First-principles data

ZnO (zinc oxide) in P63mc, wurtzite-type, equal biaxial tensile strain parallel to (0001), out-of-plane lattice parameter optimized by DFT-r2SCAN -> in-plane normal stress along [2-1-10] at maximum stress (tension positive) 10.2 GPa, normal stress along the in-plane direction transverse to [2-1-10] at the highest stress (tensile positive, compressive negative) 10.2 GPa, minimum Zn–O distance at maximum stress among atoms that are neighbors in the unstrained crystal 2.02 Å, maximum Zn–O bond length at peak stress (bonds as defined in the unstrained crystal) 2.02 Å
CdTe (cadmium telluride) in F-43m, under uniaxial strain perpendicular to (111), in-plane lattice parameters fixed by DFT-r2SCAN -> in-plane normal stress along [1-10] at maximum stress (tension positive) 1.85 GPa, normal stress along the in-plane direction transverse to [1-10] at the highest stress (tensile positive, compressive negative) 1.85 GPa, minimum Cd–Te distance at maximum stress among atoms that are neighbors in the unstrained crystal 2.9 Å, maximum Cd–Te bond length at peak stress (bonds as defined in the unstrained crystal) 3.19 Å